Within LDA, BiCa2O6Sc in P21/c is found to have a calculated widest gap near the Fermi level of 2.075 eV and a calculated gap between filled and empty levels of 2.075 eV.
Vac_{Te}[0] (site 7 of 7) in Mo4STe7 in P1 (24-atom cell) was studied in HSE06, where its calculated widest gap near the Fermi level equals 0.564 eV and its calculated gap between filled and empty levels equals 0.564 eV.
Vac_{Pb}[0] (next to 5 S) in Pb6S4SeTe in Cm (36-atom cell) was studied in r2SCAN, where its calculated widest gap near the Fermi level equals 1.147 eV and its calculated gap between filled and empty levels equals 0.000 eV.
Within HSE06, KO8S2V in R-3 (remark: doubtful) is found to have a calculated widest gap near the Fermi level of 3.349 eV.